Relaxed structures from a DFT study of atomic H adsorbed on Al-terminated γ-TiAl(110) precovered with 8.8 H per nm²

They can include metastable forms and reference structures, such as a clean host or a free molecule. Learned potentials proposed many of the starting structures, and made any amorphous part.

A slab (Al48H12Ti36), relaxed in rev-vdW-DF2 with the first 48 atoms held:
96
Lattice="12.1905 0 0 -4.0635 11.2331 0 0 0 22.5" pbc="T T F"
Al 0 1.404 6
Al 4.064 1.404 6
Al 8.127 1.404 6
Al 0 4.212 6
Al 4.064 4.212 6
Al 8.127 4.212 6
Al 0 7.021 6
Al 4.064 7.021 6
Al 8.127 7.021 6
Al 0 9.829 6
Al 4.064 9.829 6
Al 8.127 9.829 6
Ti 2.032 0 7.404
Ti 6.095 0 7.404
Ti 10.159 0 7.404
Ti 2.032 2.808 7.404
Ti 6.095 2.808 7.404
Ti 10.159 2.808 7.404
Ti -2.032 5.617 7.404
Ti 2.032 5.617 7.404
Ti 6.095 5.617 7.404
Ti -2.032 8.425 7.404
Ti 2.032 8.425 7.404
Ti 6.095 8.425 7.404
Al 0 1.404 8.808
Al 4.064 1.404 8.808
Al 8.127 1.404 8.808
Al 0 4.212 8.808
Al 4.064 4.212 8.808
Al 8.127 4.212 8.808
Al 0 7.021 8.808
Al 4.064 7.021 8.808
Al 8.127 7.021 8.808
Al 0 9.829 8.808
Al 4.064 9.829 8.808
Al 8.127 9.829 8.808
Ti 2.032 0 10.212
Ti 6.095 0 10.212
Ti 10.159 0 10.212
Ti 2.032 2.808 10.212
Ti 6.095 2.808 10.212
Ti 10.159 2.808 10.212
Ti -2.032 5.617 10.212
Ti 2.032 5.617 10.212
Ti 6.095 5.617 10.212
Ti -2.032 8.425 10.212
Ti 2.032 8.425 10.212
Ti 6.095 8.425 10.212
Al -0.003 1.404 11.604
Al 4.061 1.404 11.604
Al 8.124 1.404 11.604
Al -0.003 4.212 11.604
Al 4.061 4.212 11.604
Al 8.124 4.212 11.604
Al -0.003 7.02 11.604
Al 4.061 7.02 11.604
Al 8.124 7.02 11.604
Al -0.003 9.829 11.604
Al 4.061 9.829 11.603
Al 8.124 9.829 11.604
Ti 2.05 -0.001 13.058
Ti 6.114 -0.001 13.058
Ti 2.05 2.808 13.058
Ti 6.114 2.807 13.057
Ti 10.177 2.807 13.058
Ti -2.014 5.615 13.058
Ti 2.05 5.616 13.058
Ti 6.113 5.616 13.058
Ti -2.014 8.424 13.058
Ti 2.05 8.425 13.057
Ti 6.113 8.424 13.058
Ti 6.113 11.232 13.058
Al -0.051 1.403 14.328
H 1.794 1.403 14.331
Al 4.013 1.403 14.328
H 5.858 1.403 14.331
Al 8.077 1.403 14.328
H 9.921 1.402 14.331
Al -0.05 4.212 14.328
H 1.795 4.213 14.331
Al 4.014 4.212 14.327
H 5.859 4.21 14.33
Al 8.076 4.212 14.328
H 9.921 4.211 14.331
H -2.269 7.02 14.331
Al -0.05 7.02 14.328
H 1.795 7.021 14.331
Al 4.013 7.02 14.328
H 5.859 7.02 14.331
Al 8.077 7.02 14.328
H -2.27 9.828 14.331
Al -0.05 9.828 14.328
H 1.795 9.829 14.331
Al 4.013 9.828 14.328
H 5.858 9.828 14.331
Al 8.077 9.828 14.328

A slab (Al48H12Ti36), relaxed in rev-vdW-DF2 with the first 48 atoms held:
96
Lattice="12.1905 0 0 -4.0635 11.2331 0 0 0 22.5" pbc="T T F"
Al 0 1.404 6
Al 4.064 1.404 6
Al 8.127 1.404 6
Al 0 4.212 6
Al 4.064 4.212 6
Al 8.127 4.212 6
Al 0 7.021 6
Al 4.064 7.021 6
Al 8.127 7.021 6
Al 0 9.829 6
Al 4.064 9.829 6
Al 8.127 9.829 6
Ti 2.032 0 7.404
Ti 6.095 0 7.404
Ti 10.159 0 7.404
Ti 2.032 2.808 7.404
Ti 6.095 2.808 7.404
Ti 10.159 2.808 7.404
Ti -2.032 5.617 7.404
Ti 2.032 5.617 7.404
Ti 6.095 5.617 7.404
Ti -2.032 8.425 7.404
Ti 2.032 8.425 7.404
Ti 6.095 8.425 7.404
Al 0 1.404 8.808
Al 4.064 1.404 8.808
Al 8.127 1.404 8.808
Al 0 4.212 8.808
Al 4.064 4.212 8.808
Al 8.127 4.212 8.808
Al 0 7.021 8.808
Al 4.064 7.021 8.808
Al 8.127 7.021 8.808
Al 0 9.829 8.808
Al 4.064 9.829 8.808
Al 8.127 9.829 8.808
Ti 2.032 0 10.212
Ti 6.095 0 10.212
Ti 10.159 0 10.212
Ti 2.032 2.808 10.212
Ti 6.095 2.808 10.212
Ti 10.159 2.808 10.212
Ti -2.032 5.617 10.212
Ti 2.032 5.617 10.212
Ti 6.095 5.617 10.212
Ti -2.032 8.425 10.212
Ti 2.032 8.425 10.212
Ti 6.095 8.425 10.212
Al 0.012 1.417 11.586
Al 4.031 1.391 11.621
Al 8.148 1.404 11.625
Al 0.006 4.25 11.608
Al 4.049 4.191 11.607
Al 8.127 4.191 11.611
Al 0.002 7.033 11.633
Al 4.093 7.021 11.601
Al 8.095 7.008 11.604
Al -0.017 9.821 11.625
Al 4.077 9.849 11.608
Al 8.122 9.821 11.592
Ti 6.085 2.759 13.048
Ti 6.083 5.542 13.046
Ti 6.093 8.458 13.041
Ti 10.29 0.045 13.064
Ti 1.95 2.813 13.089
Ti 10.286 2.822 13.071
Ti 2.116 5.641 13.067
Ti 10.103 5.625 13.058
Ti -2.105 8.412 13.065
Ti 2.117 8.44 13.061
Ti -2.132 11.228 13.091
Ti 2.034 11.224 13.053
Al 4 1.37 14.32
H 5.884 1.376 14.345
Al 8.149 1.403 14.297
Al 8.097 4.144 14.319
Al 4.027 4.157 14.334
H 5.906 4.15 14.333
H 10.003 4.216 14.348
Al -0.026 4.327 14.326
H -2.409 7.012 14.342
Al -0.004 7.05 14.288
Al -0.044 9.798 14.31
Al 4.09 9.897 14.319
H 6.037 9.868 14.322
H 1.767 1.408 14.367
H 10.293 1.431 14.373
H 1.856 4.238 14.355
H 2.375 7.043 14.354
Al 4.221 7.023 14.371
Al 7.947 6.989 14.366
H -2.285 9.813 14.363
H 1.881 9.83 14.35
Al 8.062 9.799 14.354
Al -0.037 1.433 14.764
H -0.01 1.433 16.369

A slab (Al48H12Ti36), relaxed in rev-vdW-DF2 with the first 48 atoms held:
96
Lattice="12.1905 0 0 -4.0635 11.2331 0 0 0 22.5" pbc="T T F"
Al 0 1.404 6
Al 4.064 1.404 6
Al 8.127 1.404 6
Al 0 4.212 6
Al 4.064 4.212 6
Al 8.127 4.212 6
Al 0 7.021 6
Al 4.064 7.021 6
Al 8.127 7.021 6
Al 0 9.829 6
Al 4.064 9.829 6
Al 8.127 9.829 6
Ti 2.032 0 7.404
Ti 6.095 0 7.404
Ti 10.159 0 7.404
Ti 2.032 2.808 7.404
Ti 6.095 2.808 7.404
Ti 10.159 2.808 7.404
Ti -2.032 5.617 7.404
Ti 2.032 5.617 7.404
Ti 6.095 5.617 7.404
Ti -2.032 8.425 7.404
Ti 2.032 8.425 7.404
Ti 6.095 8.425 7.404
Al 0 1.404 8.808
Al 4.064 1.404 8.808
Al 8.127 1.404 8.808
Al 0 4.212 8.808
Al 4.064 4.212 8.808
Al 8.127 4.212 8.808
Al 0 7.021 8.808
Al 4.064 7.021 8.808
Al 8.127 7.021 8.808
Al 0 9.829 8.808
Al 4.064 9.829 8.808
Al 8.127 9.829 8.808
Ti 2.032 0 10.212
Ti 6.095 0 10.212
Ti 10.159 0 10.212
Ti 2.032 2.808 10.212
Ti 6.095 2.808 10.212
Ti 10.159 2.808 10.212
Ti -2.032 5.617 10.212
Ti 2.032 5.617 10.212
Ti 6.095 5.617 10.212
Ti -2.032 8.425 10.212
Ti 2.032 8.425 10.212
Ti 6.095 8.425 10.212
Al -0.003 1.404 11.603
Al 4.061 1.404 11.603
Al 8.124 1.404 11.603
Al -0.003 4.213 11.603
Al 4.061 4.212 11.603
Al 8.124 4.213 11.603
Al -0.003 7.02 11.603
Al 4.061 7.02 11.603
Al 8.124 7.021 11.603
Al -0.003 9.829 11.603
Al 4.061 9.829 11.603
Al 8.124 9.829 11.603
Ti 2.051 -0.001 13.055
Ti 6.114 0 13.055
Ti 10.177 -0.001 13.055
Ti 2.05 2.808 13.054
Ti 6.115 2.808 13.055
Ti 10.177 2.808 13.055
Ti -2.013 5.617 13.055
Ti 2.051 5.616 13.055
Ti 6.114 5.617 13.055
Ti -2.013 8.424 13.055
Ti 2.051 8.424 13.055
Ti 6.114 8.424 13.054
Al -0.051 1.404 14.329
H 1.796 1.404 14.328
Al 4.014 1.404 14.328
H 5.861 1.403 14.327
Al 8.078 1.404 14.328
H 9.92 1.404 14.328
Al -0.051 4.212 14.329
H 1.793 4.212 14.327
Al 4.014 4.212 14.328
H 5.859 4.213 14.328
Al 8.075 4.213 14.329
H 9.92 4.213 14.327
H -2.27 7.02 14.329
Al -0.05 7.02 14.329
H 1.794 7.02 14.329
Al 4.013 7.021 14.329
H 5.858 7.021 14.328
Al 8.076 7.021 14.329
H -2.27 9.828 14.328
Al -0.051 9.829 14.329
H 1.794 9.828 14.327
Al 4.013 9.829 14.328
H 5.857 9.828 14.327
Al 8.076 9.829 14.329

A slab (Al48H12Ti36), relaxed in rev-vdW-DF2 with the first 48 atoms held:
96
Lattice="12.1905 0 0 -4.0635 11.2331 0 0 0 22.5" pbc="T T F"
Al 0 1.404 6
Al 4.064 1.404 6
Al 8.127 1.404 6
Al 0 4.212 6
Al 4.064 4.212 6
Al 8.127 4.212 6
Al 0 7.021 6
Al 4.064 7.021 6
Al 8.127 7.021 6
Al 0 9.829 6
Al 4.064 9.829 6
Al 8.127 9.829 6
Ti 2.032 0 7.404
Ti 6.095 0 7.404
Ti 10.159 0 7.404
Ti 2.032 2.808 7.404
Ti 6.095 2.808 7.404
Ti 10.159 2.808 7.404
Ti -2.032 5.617 7.404
Ti 2.032 5.617 7.404
Ti 6.095 5.617 7.404
Ti -2.032 8.425 7.404
Ti 2.032 8.425 7.404
Ti 6.095 8.425 7.404
Al 0 1.404 8.808
Al 4.064 1.404 8.808
Al 8.127 1.404 8.808
Al 0 4.212 8.808
Al 4.064 4.212 8.808
Al 8.127 4.212 8.808
Al 0 7.021 8.808
Al 4.064 7.021 8.808
Al 8.127 7.021 8.808
Al 0 9.829 8.808
Al 4.064 9.829 8.808
Al 8.127 9.829 8.808
Ti 2.032 0 10.212
Ti 6.095 0 10.212
Ti 10.159 0 10.212
Ti 2.032 2.808 10.212
Ti 6.095 2.808 10.212
Ti 10.159 2.808 10.212
Ti -2.032 5.617 10.212
Ti 2.032 5.617 10.212
Ti 6.095 5.617 10.212
Ti -2.032 8.425 10.212
Ti 2.032 8.425 10.212
Ti 6.095 8.425 10.212
Al -0.008 1.408 11.584
Al 4.04 1.385 11.641
Al 8.154 1.417 11.609
Al 0.007 4.241 11.595
Al 4.043 4.183 11.614
Al 8.137 4.206 11.611
Al 4.06 7.004 11.6
Al 8.117 7.004 11.604
Al 0.006 7.054 11.619
Al -0.005 9.843 11.642
Al 4.102 9.834 11.601
Al 8.091 9.815 11.599
Ti 6.09 5.554 13.043
Ti -1.992 5.653 13.05
Ti 6.078 8.355 13.039
Ti 6.185 0.002 13.063
Ti 10.209 0.053 13.058
Ti 1.909 2.785 13.09
Ti 6.108 2.775 13.056
Ti 10.277 2.835 13.061
Ti 2.06 5.623 13.067
Ti -2.094 8.447 13.059
Ti 2.13 8.456 13.069
Ti -2.209 11.231 13.1
Al 4.031 1.346 14.295
Al 8.193 1.451 14.325
Al 4.008 4.133 14.321
H 1.806 4.22 14.35
H 5.884 4.17 14.34
Al 8.133 4.2 14.31
H 10.075 4.244 14.328
Al -0.039 4.298 14.348
H -2.281 7.034 14.331
H 1.874 7.045 14.333
Al 4.045 6.973 14.345
H 5.901 6.951 14.318
Al 8.061 6.972 14.328
Al -0.021 7.11 14.318
Al -0.018 9.869 14.287
H 1.768 1.4 14.39
H 6.284 1.395 14.363
H 10.316 1.445 14.352
H -2.441 9.816 14.371
H 2.419 9.849 14.359
Al 4.255 9.84 14.375
Al 7.926 9.78 14.375
Al -0.052 1.424 14.769
H -0.055 1.431 16.374

A slab (Al48H13Ti36), relaxed in rev-vdW-DF2 with the first 48 atoms held:
97
Lattice="12.1905 0 0 -4.0635 11.2331 0 0 0 22.5" pbc="T T F"
Al 0 1.404 6
Al 4.064 1.404 6
Al 8.127 1.404 6
Al 0 4.212 6
Al 4.064 4.212 6
Al 8.127 4.212 6
Al 0 7.021 6
Al 4.064 7.021 6
Al 8.127 7.021 6
Al 0 9.829 6
Al 4.064 9.829 6
Al 8.127 9.829 6
Ti 2.032 0 7.404
Ti 6.095 0 7.404
Ti 10.159 0 7.404
Ti 2.032 2.808 7.404
Ti 6.095 2.808 7.404
Ti 10.159 2.808 7.404
Ti -2.032 5.617 7.404
Ti 2.032 5.617 7.404
Ti 6.095 5.617 7.404
Ti -2.032 8.425 7.404
Ti 2.032 8.425 7.404
Ti 6.095 8.425 7.404
Al 0 1.404 8.808
Al 4.064 1.404 8.808
Al 8.127 1.404 8.808
Al 0 4.212 8.808
Al 4.064 4.212 8.808
Al 8.127 4.212 8.808
Al 0 7.021 8.808
Al 4.064 7.021 8.808
Al 8.127 7.021 8.808
Al 0 9.829 8.808
Al 4.064 9.829 8.808
Al 8.127 9.829 8.808
Ti 2.032 0 10.212
Ti 6.095 0 10.212
Ti 10.159 0 10.212
Ti 2.032 2.808 10.212
Ti 6.095 2.808 10.212
Ti 10.159 2.808 10.212
Ti -2.032 5.617 10.212
Ti 2.032 5.617 10.212
Ti 6.095 5.617 10.212
Ti -2.032 8.425 10.212
Ti 2.032 8.425 10.212
Ti 6.095 8.425 10.212
Al 0.005 1.391 11.611
Al 4.067 1.421 11.595
Al 8.111 1.393 11.611
Al -0.006 4.199 11.605
Al 4.064 4.225 11.604
Al 8.125 4.213 11.605
Al -0.004 7.003 11.595
Al 4.05 7.033 11.611
Al 8.136 7.031 11.611
Al 0.004 9.828 11.586
Al 4.035 9.828 11.621
Al 8.146 9.829 11.622
Ti 2.059 2.81 13.044
Ti 2.041 5.615 13.049
Ti 6.119 2.824 13.059
Ti 10.167 2.776 13.057
Ti -2.014 5.598 13.054
Ti 6.125 5.646 13.056
Ti -1.918 8.434 13.066
Ti 1.938 8.427 13.082
Ti 6.104 8.439 13.056
Ti -1.913 11.221 13.065
Ti 1.942 11.23 13.083
Ti 6.098 11.217 13.057
Al -0.01 1.365 14.312
H 1.895 1.4 14.326
H 5.856 1.422 14.345
Al 8.056 1.38 14.326
H 9.906 1.383 14.341
Al 4.015 1.46 14.338
Al -0.046 4.177 14.325
H 1.803 4.208 14.316
Al 4.015 4.239 14.325
H 5.864 4.237 14.322
Al 8.079 4.22 14.333
H 9.919 4.19 14.325
H -2.173 7.019 14.327
Al -0.055 6.962 14.339
H 1.781 7.005 14.346
Al 3.997 7.046 14.319
H 5.855 7.039 14.337
Al 8.118 7.057 14.317
Al 3.991 9.826 14.316
H 5.871 9.828 14.348
Al 8.145 9.83 14.297
H -1.931 9.828 14.371
H 1.747 9.828 14.362
Al -0.053 9.828 14.757
H -0.021 9.828 16.362

A slab (Al48H13Ti36), relaxed in rev-vdW-DF2 with the first 48 atoms held:
97
Lattice="12.1905 0 0 -4.0635 11.2331 0 0 0 22.5" pbc="T T F"
Al 0 1.404 6
Al 4.064 1.404 6
Al 8.127 1.404 6
Al 0 4.212 6
Al 4.064 4.212 6
Al 8.127 4.212 6
Al 0 7.021 6
Al 4.064 7.021 6
Al 8.127 7.021 6
Al 0 9.829 6
Al 4.064 9.829 6
Al 8.127 9.829 6
Ti 2.032 0 7.404
Ti 6.095 0 7.404
Ti 10.159 0 7.404
Ti 2.032 2.808 7.404
Ti 6.095 2.808 7.404
Ti 10.159 2.808 7.404
Ti -2.032 5.617 7.404
Ti 2.032 5.617 7.404
Ti 6.095 5.617 7.404
Ti -2.032 8.425 7.404
Ti 2.032 8.425 7.404
Ti 6.095 8.425 7.404
Al 0 1.404 8.808
Al 4.064 1.404 8.808
Al 8.127 1.404 8.808
Al 0 4.212 8.808
Al 4.064 4.212 8.808
Al 8.127 4.212 8.808
Al 0 7.021 8.808
Al 4.064 7.021 8.808
Al 8.127 7.021 8.808
Al 0 9.829 8.808
Al 4.064 9.829 8.808
Al 8.127 9.829 8.808
Ti 2.032 0 10.212
Ti 6.095 0 10.212
Ti 10.159 0 10.212
Ti 2.032 2.808 10.212
Ti 6.095 2.808 10.212
Ti 10.159 2.808 10.212
Ti -2.032 5.617 10.212
Ti 2.032 5.617 10.212
Ti 6.095 5.617 10.212
Ti -2.032 8.425 10.212
Ti 2.032 8.425 10.212
Ti 6.095 8.425 10.212
Al 0.003 1.421 11.595
Al 4.047 1.393 11.611
Al 8.132 1.392 11.611
Al 0.001 4.225 11.604
Al 4.061 4.213 11.605
Al 8.121 4.199 11.605
Al -0.013 7.033 11.611
Al 4.072 7.031 11.611
Al 8.123 7.003 11.595
Al -0.028 9.828 11.621
Al 4.082 9.829 11.622
Al 8.131 9.828 11.586
Ti 10.186 2.81 13.044
Ti -2.022 5.615 13.049
Ti 2.055 2.824 13.059
Ti 6.103 2.776 13.057
Ti 2.061 5.646 13.057
Ti 6.113 5.598 13.054
Ti -2.125 8.427 13.082
Ti 2.041 8.439 13.056
Ti 6.209 8.434 13.065
Ti -2.121 11.23 13.083
Ti 2.035 11.217 13.057
Ti 6.213 11.221 13.064
H 1.792 1.422 14.345
Al 3.993 1.381 14.326
H 5.843 1.383 14.341
Al 8.117 1.365 14.312
H 10.022 1.4 14.326
Al -0.048 1.46 14.338
Al -0.048 4.239 14.325
H 1.801 4.237 14.322
Al 4.016 4.22 14.333
H 5.856 4.19 14.325
Al 8.081 4.178 14.325
H 9.93 4.208 14.316
H -2.282 7.006 14.346
Al -0.066 7.047 14.319
H 1.792 7.039 14.337
H 5.954 7.019 14.326
Al 8.072 6.962 14.339
Al 4.054 7.057 14.317
Al -0.072 9.827 14.316
H 1.808 9.828 14.348
Al 4.082 9.83 14.297
H -2.316 9.829 14.362
H 6.196 9.828 14.37
Al 8.073 9.828 14.756
H 8.105 9.828 16.362

A slab (Al48H13Ti36), relaxed in rev-vdW-DF2 with the first 48 atoms held:
97
Lattice="12.1905 0 0 -4.0635 11.2331 0 0 0 22.5" pbc="T T F"
Al 0 1.404 6
Al 4.064 1.404 6
Al 8.127 1.404 6
Al 0 4.212 6
Al 4.064 4.212 6
Al 8.127 4.212 6
Al 0 7.021 6
Al 4.064 7.021 6
Al 8.127 7.021 6
Al 0 9.829 6
Al 4.064 9.829 6
Al 8.127 9.829 6
Ti 2.032 0 7.404
Ti 6.095 0 7.404
Ti 10.159 0 7.404
Ti 2.032 2.808 7.404
Ti 6.095 2.808 7.404
Ti 10.159 2.808 7.404
Ti -2.032 5.617 7.404
Ti 2.032 5.617 7.404
Ti 6.095 5.617 7.404
Ti -2.032 8.425 7.404
Ti 2.032 8.425 7.404
Ti 6.095 8.425 7.404
Al 0 1.404 8.808
Al 4.064 1.404 8.808
Al 8.127 1.404 8.808
Al 0 4.212 8.808
Al 4.064 4.212 8.808
Al 8.127 4.212 8.808
Al 0 7.021 8.808
Al 4.064 7.021 8.808
Al 8.127 7.021 8.808
Al 0 9.829 8.808
Al 4.064 9.829 8.808
Al 8.127 9.829 8.808
Ti 2.032 0 10.212
Ti 6.095 0 10.212
Ti 10.159 0 10.212
Ti 2.032 2.808 10.212
Ti 6.095 2.808 10.212
Ti 10.159 2.808 10.212
Ti -2.032 5.617 10.212
Ti 2.032 5.617 10.212
Ti 6.095 5.617 10.212
Ti -2.032 8.425 10.212
Ti 2.032 8.425 10.212
Ti 6.095 8.425 10.212
Al 0.004 1.42 11.595
Al 4.047 1.393 11.611
Al 8.132 1.391 11.611
Al 0.001 4.225 11.604
Al 4.061 4.212 11.604
Al 8.121 4.199 11.605
Al -0.014 7.033 11.611
Al 4.073 7.031 11.61
Al 8.123 7.004 11.595
Al -0.028 9.828 11.621
Al 4.083 9.829 11.622
Al 8.131 9.829 11.588
Ti 10.185 2.811 13.044
Ti -2.021 5.616 13.05
Ti 2.056 2.824 13.061
Ti 6.103 2.776 13.056
Ti 2.062 5.646 13.056
Ti 6.111 5.598 13.055
Ti -2.125 8.428 13.085
Ti 2.04 8.439 13.056
Ti 6.209 8.434 13.069
Ti -2.121 11.23 13.086
Ti 2.034 11.218 13.057
Ti 6.213 11.221 13.067
H 1.792 1.422 14.346
Al 3.994 1.38 14.325
H 5.845 1.384 14.34
Al 8.117 1.366 14.312
H 10.021 1.402 14.326
Al -0.049 1.461 14.338
Al -0.048 4.239 14.326
H 1.801 4.238 14.322
Al 4.016 4.22 14.333
H 5.856 4.189 14.326
Al 8.081 4.178 14.325
H 9.931 4.208 14.316
H -2.283 7.006 14.347
Al -0.065 7.047 14.318
H 1.794 7.039 14.336
H 5.953 7.017 14.327
Al 8.072 6.961 14.339
Al 4.054 7.057 14.317
Al -0.069 9.826 14.316
H 1.815 9.828 14.346
Al 4.08 9.831 14.297
H -2.315 9.829 14.367
H 6.202 9.828 14.376
Al 8.075 9.828 14.756
H 8.105 9.829 16.362

A slab (Al48H13Ti36), relaxed in rev-vdW-DF2 with the first 48 atoms held:
97
Lattice="12.1905 0 0 -4.0635 11.2331 0 0 0 22.5" pbc="T T F"
Al 0 1.404 6
Al 4.064 1.404 6
Al 8.127 1.404 6
Al 0 4.212 6
Al 4.064 4.212 6
Al 8.127 4.212 6
Al 0 7.021 6
Al 4.064 7.021 6
Al 8.127 7.021 6
Al 0 9.829 6
Al 4.064 9.829 6
Al 8.127 9.829 6
Ti 2.032 0 7.404
Ti 6.095 0 7.404
Ti 10.159 0 7.404
Ti 2.032 2.808 7.404
Ti 6.095 2.808 7.404
Ti 10.159 2.808 7.404
Ti -2.032 5.617 7.404
Ti 2.032 5.617 7.404
Ti 6.095 5.617 7.404
Ti -2.032 8.425 7.404
Ti 2.032 8.425 7.404
Ti 6.095 8.425 7.404
Al 0 1.404 8.808
Al 4.064 1.404 8.808
Al 8.127 1.404 8.808
Al 0 4.212 8.808
Al 4.064 4.212 8.808
Al 8.127 4.212 8.808
Al 0 7.021 8.808
Al 4.064 7.021 8.808
Al 8.127 7.021 8.808
Al 0 9.829 8.808
Al 4.064 9.829 8.808
Al 8.127 9.829 8.808
Ti 2.032 0 10.212
Ti 6.095 0 10.212
Ti 10.159 0 10.212
Ti 2.032 2.808 10.212
Ti 6.095 2.808 10.212
Ti 10.159 2.808 10.212
Ti -2.032 5.617 10.212
Ti 2.032 5.617 10.212
Ti 6.095 5.617 10.212
Ti -2.032 8.425 10.212
Ti 2.032 8.425 10.212
Ti 6.095 8.425 10.212
Al 0 1.411 11.611
Al 4.056 1.402 11.611
Al 8.126 1.397 11.609
Al -0.002 4.216 11.599
Al 4.068 4.203 11.596
Al 8.117 4.196 11.59
Al -0.001 7.018 11.599
Al 4.068 7.031 11.597
Al 8.118 7.035 11.59
Al -0.005 9.825 11.612
Al 4.059 9.829 11.611
Al 8.13 9.834 11.608
Ti 10.1 5.614 12.947
Ti 6.109 2.795 13.05
Ti 2.096 5.619 12.984
Ti 6.125 5.615 13.04
Ti 6.116 8.434 13.047
Ti 2.048 0.005 13.073
Ti 10.194 0.005 13.072
Ti 2.039 2.835 13.082
Ti 10.191 2.828 13.074
Ti -2.005 8.402 13.073
Ti 2.037 8.404 13.085
Ti 2.04 11.222 13.075
Al -0.051 1.408 14.349
H 1.782 1.415 14.348
Al 4.011 1.416 14.334
H 5.855 1.402 14.342
Al 8.086 1.406 14.325
H 9.936 1.411 14.344
Al 4.032 4.221 14.323
H 5.898 4.21 14.319
Al 8.101 4.207 14.315
H 1.78 4.276 14.323
H 10.066 4.268 14.33
H -2.123 6.96 14.328
H 1.78 6.961 14.326
Al 4.034 7.018 14.323
H 5.902 7.022 14.319
Al 8.102 7.018 14.315
H -2.255 9.823 14.34
Al -0.061 9.829 14.347
Al 4.02 9.824 14.326
H 5.867 9.827 14.337
Al 8.088 9.816 14.334
Al -0.06 4.242 14.374
Al -0.062 6.993 14.374
H 1.772 9.819 14.357
H -0.062 5.619 15.581

A slab (Al48H13Ti36), relaxed in rev-vdW-DF2 with the first 48 atoms held:
97
Lattice="12.1905 0 0 -4.0635 11.2331 0 0 0 22.5" pbc="T T F"
Al 0 1.404 6
Al 4.064 1.404 6
Al 8.127 1.404 6
Al 0 4.212 6
Al 4.064 4.212 6
Al 8.127 4.212 6
Al 0 7.021 6
Al 4.064 7.021 6
Al 8.127 7.021 6
Al 0 9.829 6
Al 4.064 9.829 6
Al 8.127 9.829 6
Ti 2.032 0 7.404
Ti 6.095 0 7.404
Ti 10.159 0 7.404
Ti 2.032 2.808 7.404
Ti 6.095 2.808 7.404
Ti 10.159 2.808 7.404
Ti -2.032 5.617 7.404
Ti 2.032 5.617 7.404
Ti 6.095 5.617 7.404
Ti -2.032 8.425 7.404
Ti 2.032 8.425 7.404
Ti 6.095 8.425 7.404
Al 0 1.404 8.808
Al 4.064 1.404 8.808
Al 8.127 1.404 8.808
Al 0 4.212 8.808
Al 4.064 4.212 8.808
Al 8.127 4.212 8.808
Al 0 7.021 8.808
Al 4.064 7.021 8.808
Al 8.127 7.021 8.808
Al 0 9.829 8.808
Al 4.064 9.829 8.808
Al 8.127 9.829 8.808
Ti 2.032 0 10.212
Ti 6.095 0 10.212
Ti 10.159 0 10.212
Ti 2.032 2.808 10.212
Ti 6.095 2.808 10.212
Ti 10.159 2.808 10.212
Ti -2.032 5.617 10.212
Ti 2.032 5.617 10.212
Ti 6.095 5.617 10.212
Ti -2.032 8.425 10.212
Ti 2.032 8.425 10.212
Ti 6.095 8.425 10.212
Al -0.028 1.403 11.622
Al 4.083 1.405 11.621
Al 8.13 1.404 11.585
Al -0.016 4.201 11.611
Al 4.069 4.2 11.611
Al 8.13 4.229 11.594
Al -0.003 7.02 11.605
Al 4.058 7.008 11.605
Al 8.128 7.034 11.604
Al 0.009 9.839 11.61
Al 4.06 9.811 11.594
Al 8.114 9.842 11.611
Ti 6.123 5.621 13.043
Ti 6.105 8.426 13.05
Ti 2.043 0.015 13.057
Ti 6.209 0.008 13.067
Ti 10.063 0.004 13.082
Ti 2.038 2.793 13.057
Ti 6.213 2.798 13.066
Ti 10.067 2.804 13.084
Ti -2.01 5.631 13.059
Ti 2.041 5.584 13.057
Ti 2.047 8.405 13.052
Ti -2.001 8.454 13.057
Al -0.07 1.402 14.315
H 1.81 1.403 14.346
Al 4.082 1.406 14.298
Al -0.069 4.187 14.324
H 1.781 4.192 14.34
Al 4.054 4.177 14.312
H 5.96 4.212 14.327
H 9.92 4.228 14.346
Al 8.078 4.269 14.339
H -2.263 7.045 14.322
Al -0.048 7.026 14.333
H 1.792 6.999 14.325
Al 4.018 6.987 14.325
H 5.868 7.017 14.316
Al 8.079 7.048 14.327
H -2.27 9.847 14.336
H 1.891 9.824 14.327
Al 4.008 9.769 14.339
H 5.845 9.817 14.348
Al -0.009 9.863 14.318
Al 8.062 9.857 14.318
H 6.191 1.403 14.371
H 9.871 1.404 14.364
Al 8.071 1.403 14.757
H 8.102 1.403 16.363
